Calculated properties

When Co2AsP (space group Pmn21) is calculated with r2SCAN, the plasma frequency is 3.69 eV, the rms Fermi velocity is 4.52 ×10⁵ m/s, the resistivity times mean free path is 17.4 ×10⁻¹⁶ Ω m², the lowest plasma frequency is 3.00 eV, the highest plasma frequency is 4.20 eV and the resistivity times mean free path along best axis is 13.2 ×10⁻¹⁶ Ω m². When BaHgO2 (space group R-3m) is calculated with r²SCAN shifted to the HSE06 gap, the refractive index at 589 nm (across c) is 1.81 and the refractive index at 589 nm (along c) is 2.14.